Computed values

formula & system & theory & remark & result \\
\hline
an O vacancy holding one H in amorphous In-Ti oxide (In:Ti = 5:1) & Fermi level at the conduction band minimum, against ½O2 and ½H2 & DD-PBE0 & a learned potential made the glass; not checked against measurements; single trapped electrons weren't searched, and may be lower in hybrids; some of its traps are shallow in r2SCAN, and may ionise in a larger cell; at some sites another trap is over 1 eV lower & formation energy standard deviation among defect sites, charge -1 0.76 eV \\
O interstitial in amorphous In-Zn-O (In:Zn = 1:2) & Fermi level at the conduction band minimum, against ½O2 & HSE06 (relaxed in HSE06) & a learned potential made the glass; not checked against measurements, and a related check on crystals missed & formation energy standard deviation among defect sites, charge -2 0.37 eV \\
interstitial F in amorphous Ga-Zn oxide (Ga:Zn = 2:1) & Fermi level at the conduction band minimum, against ½F2 & r²SCAN & a learned potential made the glass; not checked against measurements & formation energy standard deviation among defect sites, charge -1 0.29 eV \\
an O vacancy holding one H in amorphous In-Al oxide (In:Al = 2:1) & Fermi level at the conduction band minimum, against ½O2 and ½H2 & r²SCAN & a learned potential made the glass; not checked against measurements & formation energy standard deviation among defect sites, charge +1 0.17 eV \\